compound; space group; case; theory; remark; result
Mg2MnSe3(100); Imm2, orthorhombic; 8.4 Å film; HSE06; not the ground state; surface formation energy 0.47 J m-2
CsRbHOCl; Cm, monoclinic; neutral H vacancy (V(H)), 30-atom cell, from the pure elements; N12; doubtful: it includes the strain energy of another functional's geometry; defect formation enthalpy ΔHf 2.77 eV
1T-HfSe2; -; freestanding sheet, 4 layers; LDA+SOC; -; ionisation energy 5.51 eV
Cr15Sb; Immm, orthorhombic; close pair; r2SCAN; -; shortest Sb–Sb distance 2.615 angstrom
Sn2NiF6; P-3; (10-10) surface, 5.1 Å film; HSE06; -; calculated energy gap 3.55 eV
Mg4AlSn(101); P4/mmm, tetragonal; 7.7 Å film; MS-B86bl; -; density of states within about 0.2 eV of the Fermi energy 0.225 states/eV per atom
Pt2Ni3Al5(110); P4/mmm, tetragonal; 4.2 Å film; SevenNet-0 (machine-learned potential); -; surface formation energy 1.35 J m-2
Sr2V2O7; -; slab model of the (110) surface, about 12 Å thick (on the ordered crystal's own axes); r2SCAN; -; conduction band minimum below the vacuum level 2.69 eV
ZrInSb2; Amm2, orthorhombic; Zr-site Y (Y(Zr)), 1 in 6; LDA; -; density of states within about 0.4 eV of the Fermi energy 0.408 states/eV per atom
TaNiTe2; Pmna, orthorhombic; freestanding sheet, 1 layer; r2SCAN+rVV10; -; cleavage energy 0.39 J m-2
V2CS2; P-3m1; sheet, 1 layer; HSE06+D3(BJ); doubtful: it includes the strain energy of another functional's geometry; formation enthalpy -0.83 eV/atom
La2RuNi3Si4; P-4m2, tetragonal; Ru-site Fe (Fe(Ru)), 1 in 4; AM05; -; density of states within about 0.4 eV of the Fermi energy 0.546 states/eV per atom
SnGeSi4; P3m1, trigonal; Ge-site P (P(Ge)) (next to 1 Ge and 3 Si), 1 in 6; HSE06; -; substitution energy 0.82 eV
W2STe3; Pm, monoclinic; -; rev-vdW-DF2; -; V/N 24.7 Å^3/atom
CaLaRh4In2(11-20); P-6m2, hexagonal; 11.3 Å film; r2SCAN; -; calculated energy gap 0.00 eV
MgScNi(10-10); P-62m, hexagonal; 6.1 Å film; HSE06; -; calculated energy gap 0.00 eV